Calculated properties

Q: What does MACE-MPA-0 (machine-learned potential) give for AlInO3 (R3c)?
A: The isotropic shear modulus μ (Hill approximation) is 91.25 GPa, the VRH Young's modulus is 231.6 GPa, the elastic stiffness c11 is 344.3 GPa, the elastic stiffness c12 is 148.2 GPa, the elastic stiffness c13 is 84.69 GPa and the elastic stiffness c33 is 231.5 GPa.

Task: estimate the GGA-PBEsol result for Hg4SeTe3 (P-43m) (remark: doubtful).
Answer: isotropic shear modulus μ (Hill approximation) 11.26 GPa, VRH Young's modulus 31.13 GPa, ν_VRH 0.382, vL (polycrystal) 2.732 km s⁻¹, polycrystalline transverse sound velocity 1.193 km s⁻¹ and θD from the mean sound velocity 124.8 K

Task: estimate the SevenNet-l3i5 (machine-learned potential) result for BiMgO6Sb (P42nm).
Answer: isotropic shear modulus μ (Hill approximation) 66.91 GPa, VRH Young's modulus 171.9 GPa, max. Γ phonon freq. (computed cell) 670.9 cm⁻¹, alloy formation enthalpy from the P42/mnm parent compounds MgBi2O6 and MgSb2O6 3.413 meV atom⁻¹, ν_VRH 0.284 and vL (polycrystal) 5.784 km s⁻¹

Task: estimate the PET-OMat-S (machine-learned potential) result for AlCuNi (Cm).
Answer: isotropic shear modulus μ (Hill approximation) 51.74 GPa and VRH Young's modulus 138.4 GPa

Q: What does PET-OMAD-S (machine-learned potential) give for Al2AsIn2Sb3 (Pm)?
A: The isotropic shear modulus μ (Hill approximation) is 22.10 GPa, the VRH Young's modulus is 57.58 GPa, the max. Γ phonon freq. (computed cell) is 303.5 cm⁻¹, the ν_VRH is 0.303, the calculated Vickers hardness (empirical relation) is 3.337 GPa and the vL (polycrystal) is 3.949 km s⁻¹.

Task: estimate the MACE-MPA-0 (machine-learned potential) result for CoFeNi2 (Pmmm).
Answer: isotropic shear modulus μ (Hill approximation) 101.3 GPa, VRH Young's modulus 260.4 GPa, ν_VRH 0.286, vL (polycrystal) 6.265 km s⁻¹, polycrystalline transverse sound velocity 3.432 km s⁻¹ and θD from the mean sound velocity 509.0 K

Q: What does EAM (force field) give for AlCuTi2 (Pmmm) (remark: doubtful: it relaxed to a cell whose proportions differ from the given one's by over 8%)?
A: The isotropic shear modulus μ (Hill approximation) is 33.41 GPa and the VRH Young's modulus is 90.33 GPa.

Task: estimate the PET-OMat-S (machine-learned potential) result for BrClNa2 (P4/mmm).
Answer: isotropic shear modulus μ (Hill approximation) 12.81 GPa, VRH Young's modulus 31.99 GPa, alloy formation enthalpy from the Fm-3m parent compounds NaCl and NaBr 11.08 meV atom⁻¹, ν_VRH 0.249, vL (polycrystal) 3.810 km s⁻¹ and polycrystalline transverse sound velocity 2.203 km s⁻¹

Q: What does PET-MAD-S 1.6 (machine-learned potential) give for Cu4Zn2ZrGeS8 (Amm2)?
A: The isotropic shear modulus μ (Hill approximation) is 24.82 GPa, the VRH Young's modulus is 67.30 GPa, the max. Γ phonon freq. (computed cell) is 385.5 cm⁻¹ and the alloy formation enthalpy from the I-42m parent compounds Cu2ZnZrS4 and Cu2ZnGeS4 is 3.270 meV atom⁻¹.

Task: estimate the PET-OMat-S (machine-learned potential) result for Al4GaP5 (I-4).
Answer: isotropic shear modulus μ (Hill approximation) 48.02 GPa, VRH Young's modulus 120.2 GPa, elastic stiffness c11 134.8 GPa, elastic stiffness c12 48.13 GPa, elastic stiffness c13 58.35 GPa and elastic stiffness c33 124.8 GPa

Task: estimate the GGA-PBE result for CsRbNa4B2O6 (Pmm2).
Answer: isotropic shear modulus μ (Hill approximation) 20.64 GPa, VRH Young's modulus 53.89 GPa, max. Γ phonon freq. (computed cell) 1189 cm⁻¹, alloy formation enthalpy from the Pmmn parent compounds CsNa2BO3 and RbNa2BO3 1.406 meV atom⁻¹, ν_VRH 0.306 and vL (polycrystal) 4.619 km s⁻¹

Q: What does MACE-MPA-0 (machine-learned potential) give for Al2O6ScTi (R3)?
A: The isotropic shear modulus μ (Hill approximation) is 92.52 GPa, the VRH Young's modulus is 237.8 GPa and the max. Γ phonon freq. (computed cell) is 687.1 cm⁻¹.